DFT results

With r2SCAN, we obtain for CaTiMoO6 (P312, No. 149) (uniaxially strained by +2% along [0001]) a mean lateral strain ε_lat of -0.304 %.

With GFN1-xTB (tight binding), we obtain for Bi5SbSe2Te7 (P3m1) (-0.5% biaxial strain in the (0001) plane) a volume of 28.9 Å³/atom.